Calculated properties

* the third transition state in the aqueous cleavage of the Si-P bond of SiF3-PH2 (a cluster model of phosphorus-doped silicon) by HF, 3 further explicit waters, etchant at 1 mol/L, associative path; at this point: Si-O forms: ωB97M-V/SMD//B3LYP-D4 Si-P Wiberg bond order (bond to the leaving group) 0.57, IAO partial charge of the central Si 1.95 e, charge of the departing P atom in the intrinsic atomic orbital basis 0.29 e, Wiberg bond index (WBI) for the incipient Si–O bond 0.03
* OSG (SiCOH) with one methyl group per three Si atoms (modeled as Si₃₀C₁₀O₅₅H₃₀), reaction Si-O + HBr → Si-Br + H-O of one molecule with one Si-O bond, at one 1.61 Å bond picked as typical, with the attacked Si bonded to 4 O, and the leaving O to 2 Si at an angle of 138° to the bond: r2SCAN+rVV10 (remark: the glass is a bond-switching model) ZPE correction to the energy of the reactant complex (relative to the isolated molecule and pristine glass) 0.04 eV, zero-point energy correction to the reaction energy (relative to the free gas and the empty glass) 0.14 eV
* amorphous Ga-Zn-O with Ga:Zn = 1:2, O atom (neighbours Zn at 1.89 Å (which has 4 O), Zn at 1.92 Å (4 O), Zn at 2.00 Å (4 O), Zn at 2.13 Å (3 O); 3.31 Å from the defect) at an O vacancy (charge 0; the missing O was bonded to 1 Ga and 2 Zn; nearest metals Zn at 1.6 Å, Zn at 1.6 Å, Ga at 1.6 Å, Zn at 3.3 Å and Zn at 3.4 Å): r2SCAN with a full core hole (remark: such values missed their lab check; a learned potential made the glass) O K-edge XAS onset shift vs. the same atom in the defect-free structure 0.31 eV, E_centroid(with defect) − E_centroid(without defect) for the same atom's O K-edge absorption 0.11 eV
* ZnO(101̄0) (wurtzite), fluorinated, 11.9 F per square nanometre, F atom (bonded to C; one of 6 alike) of intact adsorbed hexafluoroacetylacetone (enol), coverage 0.75 per nm²: r2SCAN ΔSCF on r2SCAN+rVV10 geometries (remark: not checked against measurements; the surface is metastable, as it has a lower form; at best metastable, as a reacted form is lower; a bond of the surface opens) ΔE_B(F 1s) vs. F bonded to C in gas-phase Hhfac, mean of 6 alike atoms 0.08 eV, initial-state part of the F 1s shift (relative to F bonded to C in gaseous Hhfac, a mean over 6 such atoms) 0.95 eV, final-state (screening) part of the F 1s shift (relative to F bonded to C in gaseous Hhfac, a mean over 6 such atoms) -0.87 eV
* SiH4 adsorbed on Co/Si-terminated CoSi(100) precovered with 3.4 CO per nm², 1.17 nm² cell: optB88-vdW//rev-vdW-DF2 (remark: the same calculation in rev-vdW-DF2 missed its lab check on clean surfaces; it may split as it lands) adsorption energy E_ads (negative = bound) -1.14 eV
* magnesium diffusion in the Rh lattice: RPBE (remark: the same calculation in r2SCAN missed its lab check) energy barrier for migration of the pair formed by Mg on a Rh site and a Rh vacancy 1.68 eV
* Si, In–S complex (InSi–SSi), charge 0, spin 1/2, about C3v symmetry, nucleus: S with 3 Si at 2.38 to 2.39 Å and 1 In at 2.69 Å, part of the defect, 2.38 Å from the atom with the most spin: HSE06 hybrid DFT (remark: probably depends on the cell's size; the isotropic part lacks core polarization) smallest-magnitude principal value of the ³³S hyperfine tensor 246 MHz, ³³S HFC tensor principal component (intermediate in magnitude) 246 MHz, sulfur-33 hyperfine interaction principal value of greatest magnitude 254 MHz
* bare Co(0001) surface, surface Co atom (bonded to 9 Co, and to C and 2 Co of the adsorbate; 0.1 Å above the adsorbate-free surface's top heavy atom) beside the adsorbed product of the step CCTBA → CO* + C11H10Co2O5* (CCTBA dissociates at its Co-C bond), coverage 1.19 per nm²: PBEsol ΔSCF on r2SCAN+rVV10 geometries (remark: its lab check passed, but had no case like this; the product may have lower forms; about the mean of a spin-split line) Co 2p3/2 binding energy shift relative to the substrate peak -0.07 eV
* alpha-quartz GeO2 (space group P3121), Si on Ge's site next to Si on Ge's site, charge 0, C1 symmetry, local vibrational mode: the 11th highest of 16, in a phonon gap: r2SCAN meta-GGA (remark: may lie within the host's longitudinal optical band) proportion of the vibrational mode's kinetic energy carried by an O neighbour 1.63 Å away from the Si of the defect (greater share of 2 such neighbours) 0.03, proportion of the vibrational mode's kinetic energy carried by an O neighbour 1.63 Å away from the Si of the defect (lesser share of 2 such neighbours) 0.02, angle between the c axis and the displacement of one of the two Si atoms in the defect 72 degrees
* Ti₅Si₃ grown by thermal ALD on Si/Ti-terminated Ti₅Si₃(0001) with a Ti(CH₃CH(CH₃)O)4 → SiCl₄ → H₂ cycle, doses: 10 Pa for 2 s then 100 Pa for 10 s then 100 Pa for 10 s, with 5 s purges: a mean-field microkinetic model on rev-vdW-DF2 (worse than guessing on published processes) (remark: this model missed its lab check; the model has no sink for the precursor's carbon, so any that stays limits growth; some by-products' volatility is assumed; no growth of Ti5Si3; that may be false, as this functional puts deposition too far uphill) net GPC (Si, 200 °C) -0.065 atoms/nm², net GPC (Ti, 200 °C) -0.11 atoms/nm²
* GaAs, Ta replacing Ga (TaGa), charge +1, spin 1/2, about D2d symmetry, nucleus: As with 3 Ga at 2.48 to 2.50 Å and 1 Ta at 2.50 Å, 2.5 Å from the atom with the most spin, mean of 4 alike: PBEsol on HSE06 geometries (remark: the isotropic part lacks core polarization; in a test radical the isotropic part was over 25% off the all-electron value) isotropic hyperfine coupling to arsenic-75 -33.3 MHz, axial component T of the As-75 hyperfine tensor (A∥ = a_iso + 2T) -2.59 MHz
* gas-phase proton-transfer reaction Si(CH₃)₄ + CH₃SH → Si(CH₃)₃(SCH₃) + CH₄: ωB97X-D3(BJ) length of the new silicon–sulfur bond in the first reaction product 2.14 Å, Si-S Mayer BO (bond formed, product 1) 1.10, Hirshfeld charge of Si in the first product 0.35 e, H–C internuclear separation for the new bond in the second-listed product 1.10 Å, Mayer's bond order for the new hydrogen-carbon bond in the second-listed product 1.00
* amorphous Ga-Zn-O with Ga:Zn = 1:5, O atom (bonded to 4 Zn; 3.75 Å from the defect) at interstitial H (charge -1; as a hydroxyl; nearest metals Zn at 2.3 Å, Zn at 2.3 Å, Zn at 2.4 Å, Zn at 2.4 Å and Zn at 2.5 Å): r2SCAN meta-GGA (remark: not checked against measurements; a learned potential made the glass; it may ionize in a larger cell; metals trap two of the electrons, and in HSE06 such forms are almost never as stable as charge +1; includes a lasting rearrangement of the glass; without the cell's charged background, about 0.2 eV higher per unit of positive charge; with the core hole its sign may differ) O 1s XPS binding energy shift (initial-state approximation) referenced to the mean of all O sites in the defect-free film -0.15 eV, initial-state chemical shift of the O 1s XPS binding energy from the same atom's defect-free value -0.07 eV
* low quartz (SiO₂), Ga–K complex (Ga_Si–Kᵢ), charge 0: r2SCAN meta-GGA Bader partial charge q on one oxygen atom lying 1.5 Å from the defect center -1.52 e, Bader partial charge q on one oxygen atom lying 1.6 Å from the defect center -1.51 e, Bader partial charge q on one oxygen atom lying 2.5 Å from the defect center -1.50 e, Bader partial charge q on one silicon atom lying 2.8 Å from the defect center 3.24 e, Bader partial charge q on one silicon atom lying 2.9 Å from the defect center 3.24 e, Bader partial charge q on one oxygen atom lying 3.0 Å from the defect center -1.63 e
* perovskite BaTiO₃ with 1 Ba replaced by Bi and 1 Ti by Sc in a supercell of 8 formula units, one quasi-random cell, stress-free, space group R3m, pseudocubic axes a ≤ b ≤ c: PBEsol on r2SCAN+rVV10 geometries (remark: not checked against measurements) average Born effective charge of Ti along the a axis 5.87 e, avg. Ti Born effective charge (BEC, bb component) 5.87 e, average dynamical effective charge of titanium in the c direction 5.87 e, average Born effective charge of Sc along the a axis 4.69 e, avg. Sc Born effective charge (BEC, bb component) 4.69 e, average dynamical effective charge of scandium in the c direction 4.69 e
* H₂F₃⁻-mediated Si–N bond breaking in the Si(NH₂)F₂-NHSiH₃ cluster model of silicon nitride in water, 3 further explicit waters, etchant at 1 mol/L, associative path: r2SCAN-D4/SMD//B3LYP-D4 (remark: this method missed its lab check) Gibbs energy ΔG at 25 °C of the third intermediate (an adduct) referenced to infinitely separated reactants -41.6 kJ mol⁻¹, ΔG(isolated reactants → TS4 with 3 H transfers) at 25 °C -35.2 kJ mol⁻¹, ΔG(INT4) vs. separated reactants (adduct, 25 °C) -80.6 kJ mol⁻¹, ΔG(TS5, Si-N breaking) at 25 °C relative to separated reactants -57.8 kJ mol⁻¹, G_rel of the product complex (25 °C, reference: infinitely separated reactants) -107.0 kJ mol⁻¹
* a-InGaZnO (In:Ga:Zn = 5:1:6), O atom (neighbours Zn at 1.96 Å (which has 4 O), Zn at 1.98 Å (4 O), Zn at 2.03 Å (4 O), In at 2.20 Å (5 O); 2.44 Å from the defect) at an O vacancy (charge 0; the missing O was bonded to 2 In and 2 Zn; nearest metals In at 1.6 Å, In at 1.9 Å, Zn at 2.3 Å, Zn at 2.7 Å and Zn at 2.9 Å): r2SCAN ΔSCF (remark: not checked against measurements; a learned potential made the glass) ΔBE(O 1s) relative to the O mean in the defect-free film 0.56 eV
* amorphous Ga-Zn-O with Ga:Zn = 1:1, Ga atom (bonded to 4 O; 3.55 Å from the defect) (the higher in coupling of 2 such) at interstitial H (charge +1; as a hydroxyl; nearest metals Zn at 2.4 Å, Ga at 2.4 Å, Zn at 2.4 Å, Ga at 2.6 Å and Zn at 3.0 Å): r2SCAN meta-GGA (remark: such values missed their lab check; a learned potential made the glass) C_Q(⁷¹Ga) 24.4 MHz, EFG asymmetry parameter η 0.47
* Ge, Cr on a lattice site (CrGe), at the measured lattice, charge -1, spin 3/2, about C3v symmetry, nucleus: Ge with 4 Ge at 2.43 to 2.45 Å, 6.12 Å from the atom with the most spin, mean of 3 alike: DD-PBE0 on HSE06 geometries (remark: may be spin-contaminated; sensitive to the k-mesh) Voronoi spin population of the atom 0.005 electrons
* a-InGaZnO (In:Ga:Zn = 1:4:1), O atom (bonded to 3 Ga and 1 Zn; 2.95 Å from the defect) at an O vacancy (charge 0; the missing O was bonded to 1 In, 2 Ga and 1 Zn; nearest metals Ga at 1.5 Å, Zn at 1.8 Å, In at 2.3 Å, Ga at 2.8 Å and Zn at 3.1 Å): r2SCAN meta-GGA (remark: such values missed their lab check; a learned potential made the glass) C_Q (e²qQ/h) of ¹⁷O -3.51 MHz, EFG asymmetry parameter η 0.22
* rutile SnO₂ (space group P4₂/mnm, No. 136), vanadium replacing Sn, in its lowest form at each charge: DD-r2SCAN (remark: not checked against measurements) V_rel (q = 0) -6.9 Å³
* wurtzite Al₀.₈₆Sc₀.₁₄N(0001) capacitor with Co(0001) electrodes under short-circuit boundary conditions, 8 cation planes thick, ordered alloy with zigzag chains of the rarer cation, hcp Co strained to fit the film, abrupt single-domain model, at the interface that the polarization points away from: r2SCAN+rVV10 (remark: not checked against measurements; an electrode reconstructed) number of contacts per unit area between film Sc and electrode Co atoms 6.6 per nm², minimum d(Sc–Co) across the interface (film Sc, electrode Co) 2.66 Å, average Sc(film)–Co(electrode) bond length 2.90 Å
* Si-H cleavage by HF₂⁻(aq) in SiH(SiH₃)F-H (cluster model for Si), 3 further explicit waters, etchant at 1 mol/L, associative path: ωB97M-V/SMD//B3LYP-D4 (remark: this method missed its lab check) gas-phase electronic energy component of the Gibbs free energy of activation at 25 °C -37.5 kJ mol⁻¹, implicit solvation term in ΔG‡ (25 °C) 45.7 kJ mol⁻¹, zero-point vibrational energy (ZPVE) contribution to the Gibbs energy of activation at 25 °C -1.6 kJ mol⁻¹, thermal enthalpy contribution to ΔG‡ at 25 °C 3.5 kJ mol⁻¹, −TΔS contribution to ΔG‡ at 25 °C 42.1 kJ mol⁻¹
* an O vacancy with added NH near the interface of orthorhombic Hf0.5Zr0.5O2(100) on amorphous Al2O3, 0.0 Å into the amorphous Al2O3 from interface 1: r2SCAN meta-GGA (remark: one site in one model; a lower structure may be missing; not checked against measurements) passivation reaction energy (negative if exothermic) exchanging atoms with N2 molecules and H2 molecules (Fermi level at mid-gap of orthorhombic Hf0.5Zr0.5O2) -0.56 eV, passivation reaction energy (negative if exothermic) from NH3, releasing H2 (Fermi level at mid-gap of orthorhombic Hf0.5Zr0.5O2) 0.43 eV